Calculations on an In atom (with a share of the trapped electrons; neighbours O at 2.14, 2.14, 2.16 and 2.45 Å; nearest metal In at 2.88 Å; 3.1 Å from the defect) at interstitial H (charge -1; as a hydroxyl; nearest metals In at 2.4 Å, In at 2.5 Å, In at 2.6 Å, In at 2.8 Å and In at 3.1 Å) in a-In2O3 with r²SCAN ΔSCF (remark: not checked against measurements; a learned potential made the glass; the structure isn't a minimum in HSE06; metals trap two of the electrons, and in HSE06 such forms are almost never as stable as charge +1; includes a lasting rearrangement of the glass; without the cell's charged background, about 0.2 eV higher per unit of positive charge) yield an EB(In 3d) − ⟨EB(In 3d, defect-free film)⟩ of 0.04 eV.

With DFT-HSE06, we obtain for the F-B pair (F_i–B_C) in 4H-CSi (polytype 4H, quasicubic (k) C lattice site, defect charge +1, total spin 1/2, point group ≈ Cs) a sum of B atomic spin populations of 0.38 electrons, a sum of C atomic spin populations of 0.34 electrons, a sum of F atomic spin populations of 0.05 electrons and a sum of Si atomic spin populations of 0.24 electrons.

With r²SCAN+rVV10, we obtain for Al(111) + 3.6 N/nm² (adsorbed on the bare surface) (0.83 nm² surface cell) (remark: a rebuilt layer, which a real surface needn't reach) a ⟨q_Bader⟩ before modification, surface Al sites taking up 1 added N of 0.01 e, a mean Bader charge of surface Al bonded to 1 added N, after modification of 0.94 e, an average initial length of the Al–Al back bonds left unbroken by the modification, for surface Al atoms that bond to 1 added N of 2.833 angstrom and an average length of the unbroken Al–Al back bonds after surface modification, for surface Al atoms with 1 added N attached of 2.881 angstrom.

With DLPNO-CCSD(T)/CBS//B3LYP-D4 plus ωB97M-V/SMD solvation, we obtain for the aqueous reaction H3PO4 + Ti(OH)3(OSi(OH)3) → Si(OH)3(OP(O)(OH)2) + Ti(OH)4 (1 mol dm⁻³ in pure water, undissociated forms, no explicit solvent) (remark: checked against only a few measurements) a reaction free energy at 25 °C of 14.5 kJ mol⁻¹.

With one-shot HSE06 on r²SCAN+rVV10 orbitals and geometries, we obtain for a free-standing (001) slab of polar orthorhombic (Pca21) ZrO2 with 6 cation layers (polar axis along c, 1 H2O adsorbed on each surface and 1 H⁺ transferred from the positive to the negative surface per 27 Å² cell) (remark: not checked against measurements; rough, as the bare film leaves this phase) an E_ads(H2O) per cell vs. the bare slab (negative = favourable) of -2.576 eV.

Calculations on BH3/hydroxylated anatase TiO2(001), terminal OH density 4.7 nm⁻² (coverage 0.78 per nm², reacted: split into BH (on O) and H2 (unbound), 2 B-H bonds opened and 1 H-H bond formed) with r²SCAN+rVV10 (remark: not checked against measurements; electrons probably enter the slab's conduction band, so it's sensitive to the cell and method; the real surface's reconstruction is left out; counts from the monomer, though the vapour can be largely dimers; other products may be lower) yield a reaction energy for chemisorption from the gas, with reaction at the surface (negative = exothermic) of -1.32 eV.

Calculations on the molecular O2 interstitial defect in amorphous InZnO (In/Zn = 1/1) (charge 0, as a triplet O2 molecule, with O bonded to In at 2.39 Å, and O bonded to In at 2.64 Å) with DFT-r2SCAN (remark: a learned potential made the glass) yield an O–O bond length of 1.221 angstrom, a wavenumber of the highest harmonic normal mode of the defect in a frozen host of 1431 cm^-1 and a mean Bader charge on those oxygen atoms of -0.12 e.

Calculations on the gas-phase dissociative ionization e⁻ + GeMe2(OH)2 → GeMe(OH)2 + CH3⁺ + 2 e⁻ with r²SCAN-D4//ωB97X-D3(BJ) (remark: not checked against measurements) yield a thermochemical threshold at 0 K of 13.27 eV.

Calculations on the gas-phase oxidative addition of H2O to MoCl4 to form MoH(OH)Cl4 with PW6B95-D3(BJ)//ωB97X-D3(BJ) (remark: the same calculation in ωB97M-V missed its lab check on activation energies) yield a 298 K activation enthalpy for the singlet channel measured from the separated-reactant asymptote of 205.1 kJ mol⁻¹.

With ωB97X-D3(BJ), we obtain for the saddle point for the gas-phase WO2Cl2 + Si2H6 → WH(O)2Cl + SiH3SiH2Cl ligand-exchange reaction (singlet pathway) an imaginary frequency magnitude of 259 cm^-1, a tungsten–silicon interatomic distance for the additional bond joining the reactants of 3.12 angstrom, a Mayer bond order (MBO) of the additional W–Si bond linking the reactants of 0.17 and a Hirshfeld partial charge summed over the first reactant's atoms of -0.10 e.

Calculations on the gas-phase dissociative ionization e⁻ + Ge(CH2Ph)Cl3 → Ge(CH2Ph)Cl2⁺ + Cl + 2 e⁻ with B2GP-PLYP-D3(BJ)//ωB97X-D3(BJ) (remark: not checked against measurements) yield a thermochemical threshold at 0 K of 11.21 eV.

Calculations on the reaction SiH2CH2CHCH2* → CH2CHCH2* + SiH2* on Si-terminated CoSi2(111) with optB88-vdW//rev-vdW-DF2 (remark: not checked against measurements) yield a ΔE_rxn (species adsorbed separately) of -0.01 eV.

With PBE0-D3(BJ)//ωB97X-D3(BJ), we obtain for the gas-phase dissociation NbCl4(NHMe) → NbCl4 + NHMe (remark: not checked against measurements) a bond cleavage energy at 0 K of 2.53 eV.

Calculations on an O atom (bonded to 2 Ga and 1 Zn; 3.94 Å from the defect) at interstitial H (charge +1; as a hydroxyl; nearest metals Ga at 2.3 Å, Zn at 2.4 Å, Ga at 3.3 Å, Zn at 3.3 Å and Zn at 3.4 Å) in a-In–Ga–Zn–O with cation ratio In:Ga:Zn = 1:3:2 with HSE06 on r²SCAN geometries (remark: such values missed their lab check; a learned potential made the glass) yield an oxygen-17 quadrupolar coupling C_Q of 5.80 MHz.

Calculations on glide by [100] on the (010) slip plane of MoSi2 [I4/mmm] (d = 1.60 Å between the atomic planes on either side of the cut) with LDA on r²SCAN geometries (remark: not checked against measurements) yield an unstable stacking energy, atoms relaxed only perpendicular to the fault plane of 2428 mJ/m².

With HSE06 ΔSCF on r²SCAN geometries, we obtain for an In atom (neighbours O at 2.04, 2.09, 2.16, 2.21, 2.38 and 2.43 Å; nearest metal Ga at 3.07 Å) in a-InGaZnO4 at a low density of 5.24 g/cm³ (melt-quench model no. 7, without defects) (remark: not checked against measurements; a learned potential made the glass) an EB(In 3d) − ⟨EB(In 3d, defect-free film)⟩ of -0.16 eV.

With rev-vdW-DF2, we obtain for the reaction Sc(Me-amd)Cp2(g) + 23/4 [AlH(CH3)2]2(g) → Al3Sc(s) + 12/5 AlCp(g) + 61/10 Al(CH3)3(g) + 2 HCN(g) + 59/10 H2(g) + 47/10 CH4(g) (Me-amd: N,N'-dimethylacetamidinate) (remark: this method missed its lab check, putting depositions too far uphill) an E_elec(products) − E_elec(reactants) of 8.76 eV, a ΔrG at 200 °C, pi = 1 bar for every gas of -1.15 eV, a ΔrG at 300 °C, pi = 1 bar for every gas of -3.03 eV and a ΔrG at 400 °C, pi = 1 bar for every gas of -4.89 eV.

Calculations on thermal ALD of Ir on Ir(211) from Ir(CH2CHCH2)3, then N2H4 (doses: 10 Pa for 2 s then 100 Pa for 10 s, with 5 s purges) with a mean-field microkinetic model on optB88-vdW//rev-vdW-DF2 (worse than guessing on published processes) (remark: this model missed its lab check; every site acts as a step edge in the model; the precursor already loosens a ligand as it lands; the model has no sink for the precursor's carbon, so any that stays limits growth; self-limited growth, with solid C favoured; growth that counts as self-limited may still rise with the dose) yield a net per-cycle Ir growth at 100 °C of 13 atoms/nm² and a net per-cycle Ir growth at 200 °C of 0.38 atoms/nm².

Calculations on the reaction of adsorbed H2O with adsorbed Cl to form adsorbed HCl and adsorbed OH on the Si-terminated (111) facet of NiSi2 with harmonic transition-state theory on r²SCAN+rVV10//rev-vdW-DF2 (remark: the same calculation in rev-vdW-DF2 missed its lab check on barriers; a lower minimum lies just before the saddle) yield a log10 of the forward rate coefficient in s⁻¹ per surface site at 200 °C, for unit coverages of the reactants of 10.6, a log10 of the forward rate coefficient in s⁻¹ per surface site at 300 °C, for unit coverages of the reactants of 10.8 and a log10 of the forward rate coefficient in s⁻¹ per surface site at 400 °C, for unit coverages of the reactants of 10.9.

Calculations on Hf(GeH3)Cl3⁻(g) → HfCl3⁻(g) + GeH3(g) with ωB97M-V//ωB97X-D3(BJ) (remark: not checked against measurements) yield a 0 K dissociation energy of 2.70 eV.

With DFT (LDA), we obtain for AlN with dual cation substitution by Mg (16.7%) and Ta (8.33%) in the layered-hexagonal (h-BN-type) phase, layers held planar (epitaxially strained to the (0001) plane of the wurtzite phase at -3% biaxial strain, single Al36Mg8Ta4N48 SQS) (remark: not checked against measurements) an energy relative to the wurtzite film of 536.2 meV per formula unit.

Calculations on a bilayer van der Waals heterostructure of SnS2 on GaS in the antiparallel AbbA BaC configuration (anion positions in capital letters, lowest plane first, strained to remove the lattice mismatch) with DFT (LDA) (remark: not checked against measurements) yield a valence band edge referenced to the upper vacuum level of -6.284 eV and a vacuum-aligned CBM (top-side vacuum reference) of -5.378 eV.

Calculations on the reaction Ru(PhEt)(chd)* → Ru(cyclo[C(CHCH3)CHCHCHCHCH])(chd)* + H* on Ru(0001) precovered with 0.6 PhEt per nm² (1.59 nm² cell, PhEt: ethylbenzene, chd: 1,3-cyclohexadiene) with r²SCAN+rVV10//rev-vdW-DF2 (remark: the same calculation in rev-vdW-DF2 missed its lab check on clean surfaces' barriers; any barrier to entering the layer is left out) yield a TS energy vs. gas-phase reactant of -1.75 eV.

With rev-vdW-DF2, we obtain for an ordered monolayer of the phosphonic acid C2H7O3P (R-PO(OH)2 → RPO3H* + H*, R = ethyl, H* on a surface anion) on bare Cu2O(111) (4.84 molecules per nm², 3 per cell) (remark: this kind of calculation missed its lab check; such changes were mostly too negative; a non-stoichiometric surface may be more stable; not every molecule is bonded to the surface; protons moved, so the layer isn't quite the equation's product; includes a rearrangement of the surface) a coating-induced vacuum level shift without band bending of -1.14 eV.